EuMgSi [Pnma] was studied in r2SCAN, where its mean Bader charge on europium atoms equals 1.19 e, its mean Bader charge on magnesium atoms equals 1.46 e and its mean Bader charge on silicon atoms equals -2.65 e.
Sc2MgRu intermetallic [P4/mmm] was studied in r2SCAN, where its mean Bader charge on scandium atoms equals 1.35 e, its mean Bader charge on magnesium atoms equals -0.12 e and its mean Bader charge on ruthenium atoms equals -2.58 e.
Within r2SCAN, La5RuAg4 intermetallic [P4/mmm] is found to have a mean Bader charge on lanthanum atoms of 1.27 e, a mean Bader charge on ruthenium atoms of -1.52 e and a mean Bader charge on silver atoms of -1.21 e.
the iron silicide Fe13Si3 [Amm2] was studied in r2SCAN, where its mean Bader charge on iron atoms equals 0.05 e and its mean Bader charge on silicon atoms equals -0.22 e.
Ru2TaSi [I4/mmm] was studied in r2SCAN, where its mean Bader charge on ruthenium atoms equals -0.80 e, its mean Bader charge on tantalum atoms equals 1.45 e and its mean Bader charge on silicon atoms equals 0.15 e.
HfPdCu intermetallic [P4/nmm] was studied in r2SCAN, where its mean Bader charge on hafnium atoms equals 1.68 e, its mean Bader charge on palladium atoms equals -1.04 e and its mean Bader charge on copper atoms equals -0.64 e.
the lanthanum copper oxide La2Cu2O5 [P42/m] was studied in r2SCAN+U, where its mean Bader charge on lanthanum atoms equals 2.13 e, its mean Bader charge on copper atoms equals 1.03 e and its mean Bader charge on oxygen atoms equals -1.26 e.
Within r2SCAN, SrMg2Cu intermetallic [Cmcm] is found to have a mean Bader charge on strontium atoms of 1.23 e, a mean Bader charge on magnesium atoms of 0.80 e and a mean Bader charge on copper atoms of -2.83 e.
Sr2Rh4ZnSn3 intermetallic [P-4m2] was studied in r2SCAN, where its mean Bader charge on strontium atoms equals 1.41 e, its mean Bader charge on rhodium atoms equals -0.93 e, its mean Bader charge on zinc atoms equals 0.21 e and its mean Bader charge on tin atoms equals 0.23 e.
Within r2SCAN, YScNiCu [Amm2] is found to have a mean Bader charge on yttrium atoms of 1.49 e, a mean Bader charge on scandium atoms of 1.46 e, a mean Bader charge on nickel atoms of -1.53 e and a mean Bader charge on copper atoms of -1.42 e.
Na2CuAuTe2 [P-6m2] was studied in r2SCAN+rVV10, where its mean Bader charge on sodium atoms equals 0.86 e, its mean Bader charge on copper atoms equals 0.08 e, its mean Bader charge on gold atoms equals -0.52 e and its mean Bader charge on tellurium atoms equals -0.64 e.
La2ScAu2 [P4/mbm] was studied in r2SCAN, where its mean Bader charge on lanthanum atoms equals 1.35 e, its mean Bader charge on scandium atoms equals 0.84 e and its mean Bader charge on gold atoms equals -1.77 e.
the sodium actinium cobalt oxide NaAc4Co3O12 [Im-3] was studied in r2SCAN+U, where its mean Bader charge on sodium atoms equals 0.85 e, its mean Bader charge on cobalt atoms equals 1.61 e, its mean Bader charge on actinium atoms equals 2.29 e and its mean Bader charge on oxygen atoms equals -1.24 e.
La3Pt8Cu intermetallic [R3m] was studied in r2SCAN, where its mean Bader charge on lanthanum atoms equals 1.62 e, its mean Bader charge on platinum atoms equals -0.62 e and its mean Bader charge on copper atoms equals 0.11 e.
LaCu2Sn intermetallic [P63/mmc] was studied in r2SCAN, where its mean Bader charge on lanthanum atoms equals 1.47 e, its mean Bader charge on copper atoms equals -0.50 e and its mean Bader charge on tin atoms equals -0.47 e.
Within r2SCAN, FeRhIr2 intermetallic [I4/mmm] is found to have a mean Bader charge on iron atoms of 0.83 e, a mean Bader charge on rhodium atoms of -0.05 e and a mean Bader charge on iridium atoms of -0.39 e.
Ba6 Na2 O15 Si4 [P21/c] was studied in r2SCAN, where its mean Bader charge on sodium atoms equals 0.88 e, its mean Bader charge on barium atoms equals 1.61 e, its mean Bader charge on silicon atoms equals 3.29 e and its mean Bader charge on oxygen atoms equals -1.64 e.
the cesium actinium protactinium telluride Cs3Ac2PaTe6 [C2/m] was studied in r2SCAN+rVV10, where its mean Bader charge on cesium atoms equals 0.75 e, its mean Bader charge on actinium atoms equals 1.89 e, its mean Bader charge on protactinium atoms equals 1.85 e and its mean Bader charge on tellurium atoms equals -1.32 e.
Within r2SCAN, La3Cu4 intermetallic [Cmcm] is found to have a mean Bader charge on lanthanum atoms of 1.08 e and a mean Bader charge on copper atoms of -0.81 e.
Within r2SCAN, Co3Al4 intermetallic [R-3m] is found to have a mean Bader charge on cobalt atoms of -2.44 e and a mean Bader charge on aluminum atoms of 1.83 e.
Within r2SCAN, V6CrAl intermetallic [Pm-3] is found to have a mean Bader charge on vanadium atoms of 0.21 e, a mean Bader charge on chromium atoms of -0.77 e and a mean Bader charge on aluminum atoms of -0.48 e.
Ca2Bi intermetallic [P4/nmm] was studied in r2SCAN+rVV10, where its mean Bader charge on bismuth atoms equals -2.22 e.
the lanthanum holmium sulfide LaHo3S6 [P21/m] was studied in r2SCAN, where its mean Bader charge on lanthanum atoms equals 1.93 e, its mean Bader charge on holmium atoms equals 1.98 e and its mean Bader charge on sulfur atoms equals -1.31 e.
Within r2SCAN+rVV10, C10H2F4O2S [P-1] is found to have a mean Bader charge on carbon atoms of 0.44 e, a mean Bader charge on hydrogen atoms of 0.15 e, a mean Bader charge on oxygen atoms of -1.17 e, a mean Bader charge on sulfur atoms of 0.34 e and a mean Bader charge on fluorine atoms of -0.67 e.
C4H6ClNO6S2 [P212121] was studied in r2SCAN+rVV10, where its mean Bader charge on carbon atoms equals 0.61 e, its mean Bader charge on hydrogen atoms equals 0.14 e, its mean Bader charge on oxygen atoms equals -1.29 e, its mean Bader charge on nitrogen atoms equals -1.35 e, its mean Bader charge on sulfur atoms equals 3.00 e and its mean Bader charge on chlorine atoms equals -0.16 e.
Within r2SCAN+rVV10, As1 S2 Sb2 [C2/m] is found to have a mean Bader charge on antimony atoms of 0.99 e, a mean Bader charge on arsenic atoms of -0.25 e and a mean Bader charge on sulfur atoms of -0.87 e.
Ba3 Mo2 N2 O6 [R-3m] was studied in r2SCAN, where its mean Bader charge on barium atoms equals 1.62 e, its mean Bader charge on molybdenum atoms equals 2.44 e, its mean Bader charge on oxygen atoms equals -1.20 e and its mean Bader charge on nitrogen atoms equals -1.26 e.
Within r2SCAN+rVV10, the gold tin antimonide AuSn2Sb2 [Pbam] is found to have a mean Bader charge on gold atoms of -0.69 e, a mean Bader charge on tin atoms of 0.40 e and a mean Bader charge on antimony atoms of -0.05 e.
Mg3 N1 P1 [Pnma] was studied in r2SCAN, where its mean Bader charge on magnesium atoms equals 1.67 e, its mean Bader charge on phosphorus atoms equals -2.48 e and its mean Bader charge on nitrogen atoms equals -2.52 e.
Within r2SCAN, VW8Mo4 intermetallic [R-3m] is found to have a mean Bader charge on vanadium atoms of 0.84 e, a mean Bader charge on tungsten atoms of -0.16 e and a mean Bader charge on molybdenum atoms of 0.11 e.
C20H14Te2 [C2/c] was studied in r2SCAN+rVV10, where its mean Bader charge on carbon atoms equals -0.06 e, its mean Bader charge on hydrogen atoms equals 0.05 e and its mean Bader charge on tellurium atoms equals 0.26 e.
CsV2OS2 [P4/mmm] was studied in r2SCAN, where its mean Bader charge on cesium atoms equals 0.81 e, its mean Bader charge on vanadium atoms equals 1.50 e, its mean Bader charge on oxygen atoms equals -1.32 e and its mean Bader charge on sulfur atoms equals -1.25 e.